| Compound | Symmetry | System | Method | Remark | Formation energy with Fermi level in mid gap [eV] |
|---|---|---|---|---|---|
| tetragonal HgCd3Te4 | I-42m | Hg-site vacancy (V_Hg), in the growth that favours it most | r²SCAN+rVV10 with HSE06 band edges | - | 1.19 |
| tetragonal HgZnSe2 | I-42d | Al-for-Zn substitution (Al_Zn), in the growth that favours it most | r²SCAN+rVV10 with HSE06 band edges | further charges may be stable | -0.35 |
| rhombohedral SrCa8As6 | R-3 | Li-for-Ca substitution (Li_Ca), site 18f at 0.0 0.34 0.78, in the growth that favours it most | r²SCAN+rVV10 with HSE06 band edges | - | 0.51 |
| orthorhombic Ba4B2ON4 | Cmce | Ba-site vacancy (V_Ba), site 8f at 0 0.19 0.31, in the growth that favours it most | r²SCAN with HSE06 band edges | - | 2.22 |
| Rh2O3(II)-type indium oxide | - | F-for-O substitution (F_O), site 4c at 0 0.96 0.25, in the growth that favours it most | r²SCAN with HSE06 band edges | Its formation energy is below zero at every Fermi level, so either the crystal takes up this defect in bulk, or a competing phase that would limit it isn't listed | -1.64 |
| CdGa4P4S | R3m | interstitial H, in the growth that favours it most | r²SCAN with HSE06 band edges | - | 1.99 |
| monoclinic Ag2CdGeTe3Se | Cm | Pr-for-Cd substitution (Pr_Cd), in the growth that favours it most | r²SCAN+rVV10 with HSE06 band edges | - | 1.64 |
| orthorhombic zinc selenite | Pnma | Pm-for-Zn substitution (Pm_Zn), in the growth that favours it most | r²SCAN with HSE06 band edges | - | 2.21 |